aqueous [ScF3(OH)(H2O)2]⁻, octahedral, singlet
functional: B3LYP-D4/C-PCM with 12 explicit outer waters
average scandium–fluorine bond length: 2.006 angstrom
Sc–O(H) bond length (avg.): 2.034 angstrom
mean scandium–oxygen distance for inner-sphere water ligands: 2.268 angstrom
H-bond count with outer waters (solute as donor): 5
count of accepted hydrogen bonds from outer-sphere water: 7